MnPt2Sb [I4/mmm] by SevenNet-0 (machine-learned potential) (remark: doubtful: it relaxed to a cell whose proportions differ from the given one's by over 8%) -> lowest zone-center optical phonon frequency (negative if imaginary) -45.91 cm^-1
cubic CoMn2Pb [F-43m] by DFT (PBEsol) -> lowest zone-center optical phonon frequency (negative if imaginary) 150.4 cm^-1
tetragonal Cu2ScZn [P4/mmm] by DFT (PBEsol) -> lowest zone-center optical phonon frequency (negative if imaginary) 139.1 cm^-1
monoclinic HgPbS4Sn2 [P2/m] by PET-OMAD-S (machine-learned potential) -> lowest zone-center optical phonon frequency (negative if imaginary) 38.36 cm^-1
tetragonal GeZn8 [I4/mmm] by DFT (PBEsol) -> lowest zone-center optical phonon frequency (negative if imaginary) 65.91 cm^-1
trigonal BeGeNa2P2 [P3m1] by PET-OMAD-S (machine-learned potential) -> lowest zone-center optical phonon frequency (negative if imaginary) 74.15 cm^-1
orthorhombic As5CTa6 [Amm2] by PET-MAD-S 1.6 (machine-learned potential) -> lowest zone-center optical phonon frequency (negative if imaginary) -62.31 cm^-1
monoclinic Ag2AsCa3P3 [Cm] by PET-OMAD-S (machine-learned potential) -> lowest zone-center optical phonon frequency (negative if imaginary) 79.59 cm^-1
Au5Si3 [P4/mmm] by MACE-MPA-0 (machine-learned potential) -> lowest zone-center optical phonon frequency (negative if imaginary) -111.3 cm^-1
monoclinic Ag2AsO4Y [P2/m] by MACE-MPA-0 (machine-learned potential) -> lowest zone-center optical phonon frequency (negative if imaginary) -274.2 cm^-1
Sr2Au10AlGa [P-4m2] by SevenNet-0 (machine-learned potential) -> lowest zone-center optical phonon frequency (negative if imaginary) -27.91 cm^-1
orthorhombic aluminum orthoniobate (AlNbO4) [P2_12_12], +1% biaxial strain parallel to (100), zero out-of-plane strain by DFT (PBEsol) -> lowest zone-center optical phonon frequency (negative if imaginary) 124.2 cm^-1, direction-averaged optical dielectric constant 5.533, long-wavelength refractive index n_∞ averaged over polarisation directions 2.352
monoclinic AgAl8NiPt2 [P2/m] by EAM (force field) -> lowest zone-center optical phonon frequency (negative if imaginary) 66.50 cm^-1
hexagonal CMgMoTi [P6_3mc] by DFT (PBEsol) -> lowest zone-center optical phonon frequency (negative if imaginary) 57.16 cm^-1
rhombohedral CoMn3Si2V2 [R3m] by MACE-MPA-0 (machine-learned potential) -> lowest zone-center optical phonon frequency (negative if imaginary) 158.7 cm^-1
rhombohedral Cr8TaZr3 [R3m] by SevenNet-0 (machine-learned potential) -> lowest zone-center optical phonon frequency (negative if imaginary) 78.97 cm^-1
monoclinic ordered HgS0.75Te0.25 [Pm] by PET-OMat-S (machine-learned potential) -> lowest zone-center optical phonon frequency (negative if imaginary) 10.48 cm^-1
BaCdBiF [P4/nmm] by PET-MAD-S 1.6 (machine-learned potential) -> lowest zone-center optical phonon frequency (negative if imaginary) 37.84 cm^-1
tetragonal V4W5 [I4/mmm] by PET-OMat-S (machine-learned potential) -> lowest zone-center optical phonon frequency (negative if imaginary) 112.2 cm^-1
monoclinic Ag3Au8 [C2/m] by PET-MAD-S 1.6 (machine-learned potential) -> lowest zone-center optical phonon frequency (negative if imaginary) 38.74 cm^-1
zirconium silicon telluride (ZrSiTe), two-dimensional structure, +2% uniaxial strain along the shortest lattice vector by r2SCAN meta-GGA -> lowest zone-center optical phonon frequency (negative if imaginary) 63.79 cm^-1
triclinic C23H11F5Te2S2 [P-1] by rVV10 -> lowest zone-center optical phonon frequency (negative if imaginary) 31.62 cm^-1
trigonal Al2AsBSb2 [P3m1] by DFT (PBEsol) -> lowest zone-center optical phonon frequency (negative if imaginary) 31.29 cm^-1
monoclinic C22H14N2 [P2_1/c] by HSE06+D3(BJ) -> lowest zone-center optical phonon frequency (negative if imaginary) 37.37 cm^-1
hexagonal B2Fe3U [P6/mmm], ε_biax = +4.5% in the (0001) plane by DFT (PBEsol) -> lowest zone-center optical phonon frequency (negative if imaginary) 76.49 cm^-1
rhombohedral Ag3Au2 [R-3m] by EAM (force field) -> lowest zone-center optical phonon frequency (negative if imaginary) 32.22 cm^-1
ordered W0.5Mo0.5S1.5Se0.5, two-dimensional structure, uniaxially strained in-plane by -1%, normal to a shortest lattice vector by r2SCAN meta-GGA -> lowest zone-center optical phonon frequency (negative if imaginary) 129.0 cm^-1
tetragonal Au2CNPb4Rh2 [I4/mmm] by HSE06 hybrid DFT -> lowest zone-center optical phonon frequency (negative if imaginary) -78.02 cm^-1
tetragonal FePd3Pt4 [I4/mmm] by MACE-MPA-0 (machine-learned potential) -> lowest zone-center optical phonon frequency (negative if imaginary) 75.24 cm^-1
cubic O6PbSr2U [Fm-3m] by DFT (PBEsol) -> lowest zone-center optical phonon frequency (negative if imaginary) -220.1 cm^-1
orthorhombic HfRhSn [Pnma] by PET-OMAD-S (machine-learned potential) -> lowest zone-center optical phonon frequency (negative if imaginary) 61.67 cm^-1
tetragonal AlMo2W [P4/mmm] by DFT (PBEsol) -> lowest zone-center optical phonon frequency (negative if imaginary) 138.1 cm^-1